Simulation summary

Q: What does PBE+D3(BJ) give for NbSSe (space group P-6m2)?
A: The length of lattice vector a is 3.359 Å and the length of lattice vector c is 12.21 Å.

Task: estimate the DFT (PBEsol) result for B20 CoSi (space group P213).
Answer: length of lattice vector a 4.386 Å, crystallographic density D_x 6.849 g/cm^3, ⟨d_NN⟩ 2.298 Å and min. internuclear distance 2.298 Å
In experiments on it, a = 4.444 Å (cubic) and the density is 6.592 g/cm³ (FeSi type, X-ray).

Task: estimate the DFT (PBEsol) result for a W_Ta center in Li5O5Ta (space group C2/m) (1-in-6 replacement).
Answer: length of lattice vector a 9.697 Å, b 3.989 Å, length of lattice vector c 5.786 Å, average distance from the impurity site to the 6 nearest atoms 1.968 Å and relative variation of the volume per atom -0.299 %

Task: estimate the DFT (PBEsol) result for CuHf2Si4Zn (space group P-4m2).
Answer: length of lattice vector a 3.667 Å and length of lattice vector c 8.924 Å

Q: What does DFT (PBEsol) give for an Al_Si center (site 5 of 7) in 21R-CSi (space group R3m) (with 4.76% aluminum)?
A: The length of lattice vector a is 3.088 Å, the length of lattice vector c is 53.05 Å, the average distance from the impurity site to the 4 nearest atoms is 1.987 Å and the relative variation of the volume per atom is 0.787 %.

Task: estimate the DFT (PBE) result for a Cr_W center in HfW4Zr (space group F-43m) (1-in-16 replacement).
Answer: length of lattice vector a 7.608 Å, average distance from the impurity site to the 6 nearest atoms 2.638 Å and relative variation of the volume per atom -1.180 %

Task: estimate the rev-vdW-DF2 result for a Sb_Sn center in GeSe2Sn (space group Pmc21) (doped with 25% antimony, biaxially strained by -0.5% in the ordered crystal's own (001) plane).
Answer: length of lattice vector a 4.012 Å, b 4.424 Å, length of lattice vector c 11.33 Å, average distance from the impurity site to the 3 nearest atoms 2.884 Å and relative variation of the volume per atom -0.263 %

Task: estimate the DFT (PBEsol) result for a Li_Cu center (site 4 of 4) in Co2Cu2Ni (space group P3m1) (with 8.33% lithium).
Answer: length of lattice vector a 2.472 Å, length of lattice vector c 20.31 Å, average distance from the impurity site to the 12 nearest atoms 2.506 Å and relative variation of the volume per atom -0.043 %

Task: estimate the DFT (PBE) result for As2AuCo (space group P-3m1).
Answer: length of lattice vector a 3.851 Å, length of lattice vector c 5.348 Å, crystallographic density D_x 9.810 g/cm^3, ⟨d_NN⟩ 2.493 Å and min. internuclear distance 2.433 Å

Task: estimate the DFT (PBEsol) result for BRuSc (space group P31m).
Answer: length of lattice vector a 6.409 Å and length of lattice vector c 3.175 Å

Task: estimate the DFT (PBEsol) result for a Co_Cu center in Al2CuMn (space group P4/mmm) (1-in-8 replacement).
Answer: length of lattice vector a 2.793 Å, length of lattice vector c 6.475 Å, average distance from the impurity site to the 12 nearest atoms 2.605 Å and relative variation of the volume per atom -0.875 %

Task: estimate the DFT (PBEsol) result for Cd2SSe (space group P4/mmm).
Answer: length of lattice vector a 3.905 Å, length of lattice vector c 5.529 Å, crystallographic density D_x 6.613 g/cm^3, ⟨d_NN⟩ 2.762 Å and min. internuclear distance 2.762 Å

Q: What does DFT (PBE) give for AlGaInP3 (space group Cm)?
A: The length of lattice vector a is 13.25 Å, the b is 3.990 Å, the length of lattice vector c is 5.660 Å, the crystallographic density D_x is 3.737 g/cm^3, the ⟨d_NN⟩ is 2.409 Å and the β (conventional cell) is 115.3 °.

Task: estimate the DFT (PBE) result for Se4SnZr (space group Imma).
Answer: length of lattice vector a 7.613 Å, b 7.799 Å, length of lattice vector c 11.21 Å, crystallographic density D_x 5.246 g/cm^3, ⟨d_NN⟩ 2.720 Å and average nearest-neighbor distance around Zr (CN = 6) 2.719 Å

Q: What does DFT (PBEsol) give for AlGaIn2O6 (space group Cm)?
A: The length of lattice vector a is 12.13 Å, the b is 3.127 Å and the length of lattice vector c is 6.399 Å.

Q: What does DFT (PBEsol) give for Al3InN6Sc2 (space group P31m)?
A: The length of lattice vector a is 5.685 Å, the length of lattice vector c is 5.354 Å, the crystallographic density D_x is 4.097 g/cm^3, the ⟨d_NN⟩ is 1.944 Å and the min. internuclear distance is 1.878 Å.

Q: What does r2SCAN meta-GGA give for an Al_Sn center in Ge4SiSn3 (space group P-43m) (1-in-12 replacement)?
A: The length of lattice vector a is 5.953 Å, the average distance from the impurity site to the 4 nearest atoms is 2.491 Å and the relative variation of the volume per atom is -1.264 %.

Q: What does DFT (PBEsol) give for Mn2SiGe (space group P21)?
A: The length of lattice vector a is 4.566 Å, the b is 4.565 Å, the length of lattice vector c is 4.569 Å, the crystallographic density D_x is 7.344 g/cm^3, the ⟨d_NN⟩ is 2.311 Å and the β (conventional cell) is 90.67 °.

Task: estimate the DFT (PBEsol) result for a sheet of NbS2Se2W.
Answer: length of lattice vector a 3.295 Å, b 5.716 Å, ⟨d_NN⟩ 2.452 Å, out-of-plane distance between the outermost atoms 3.247 Å and average nearest-neighbor distance around Se (CN = 3) 2.557 Å

Q: What does DFT (PBEsol) give for Hg substituting for Zn in Cu2ZnSnS4 (space group I-4) (1 in 4)?
A: The length of lattice vector a is 5.407 Å, the length of lattice vector c is 10.83 Å, the average distance from the impurity site to the 4 nearest atoms is 2.523 Å and the relative variation of the volume per atom is 1.772 %.

Q: What does PBE+D3(BJ) give for MoSeTe (space group Pm)?
A: The length of lattice vector a is 6.131 Å, the b is 3.357 Å, the length of lattice vector c is 12.90 Å, the crystallographic density D_x is 7.577 g/cm^3, the ⟨d_NN⟩ is 2.601 Å and the β (conventional cell) is 92.56 °.

Q: What does DFT (PBEsol) give for a Si_As center (site 3 of 5) in As5Ga3In2 (space group R3m) (with 20% silicon)?
A: The length of lattice vector a is 4.075 Å, the length of lattice vector c is 51.26 Å, the average distance from the impurity site to the 4 nearest atoms is 2.545 Å and the relative variation of the volume per atom is -1.155 %.

Q: What does DFT (PBE) give for GeO8SiSn2 (space group Cmmm)?
A: The length of lattice vector a is 6.427 Å, the b is 6.566 Å and the length of lattice vector c is 6.071 Å.

Q: What does DFT (PBEsol) give for a S_N center (site 1 of 2) in orthorhombic GeMgN2 (space group Pna21) (1-in-16 replacement)?
A: The length of lattice vector a is 5.634 Å, the b is 6.711 Å, the length of lattice vector c is 5.256 Å, the average distance from the impurity site to the 4 nearest atoms is 2.359 Å and the relative variation of the volume per atom is 5.332 %.

Task: estimate the DFT (PBEsol) result for P substituting for Se in Pb4S3Se (space group R-3m) (1 in 4).
Answer: length of lattice vector a 4.178 Å, length of lattice vector c 41.06 Å, average distance from the impurity site to the 6 nearest atoms 2.895 Å and relative variation of the volume per atom -1.462 %

Q: What does r2SCAN+D3(BJ) give for a Br_S center (site 1 of 4) in PtS4Te4Zr3 (space group Pm) (1-in-8 replacement)?
A: The length of lattice vector a is 6.504 Å, the b is 3.805 Å, the length of lattice vector c is 12.87 Å, the average distance from the impurity site to the 3 nearest atoms is 2.992 Å and the relative variation of the volume per atom is 1.472 %.

Q: What does DFT (PBE) give for Hf substituting for W in TaWN2 (space group Pmm2) (under +1% of biaxial strain in the (010) plane ({11-20} on the underlying hexagonal axes), 12.5% Hf)?
A: The length of lattice vector a is 2.912 Å, the b is 2.922 Å, the length of lattice vector c is 5.091 Å, the average distance from the impurity site to the 6 nearest atoms is 2.262 Å and the relative variation of the volume per atom is 0.520 %.

Q: What does DFT (PBEsol) give for Ca2HfO6Sn (space group I4/m)?
A: The length of lattice vector a is 5.587 Å, the length of lattice vector c is 8.107 Å, the crystallographic density D_x is 6.212 g/cm^3, the ⟨d_NN⟩ is 2.126 Å and the average nearest-neighbor distance around Ca (CN = 8) is 2.628 Å.

Task: estimate the PBE+D3(BJ) result for Cu substituting for Zn in a sheet of ZnIn2S4 (under +1.2% of biaxial strain in its plane, 1 in 4).
Answer: length of lattice vector a 3.962 Å, out-of-plane distance between the outermost atoms 9.298 Å, average distance from the impurity site to the 3 nearest atoms 2.302 Å and relative variation of the area per atom 0.000 %

Task: estimate the DFT (PBEsol) result for Pt5Rh3 (space group I4/mmm).
Answer: length of lattice vector a 5.471 Å and length of lattice vector c 7.725 Å

Task: estimate the DFT (PBE) result for a Cu_Mn center (12-fold site) in Mg2Mn2N (space group Cmmm) (1-in-12 replacement).
Answer: length of lattice vector a 6.080 Å, b 6.203 Å, length of lattice vector c 3.742 Å, average distance from the impurity site to the 12 nearest atoms 2.882 Å and relative variation of the volume per atom -0.811 %

Q: What does DFT (PBEsol) give for a K_Ba center in Ba2CaO6W (space group I4/m) (1-in-6 replacement)?
A: The length of lattice vector a is 5.900 Å, the length of lattice vector c is 8.418 Å, the average distance from the impurity site to the 12 nearest atoms is 3.007 Å and the relative variation of the volume per atom is 0.332 %.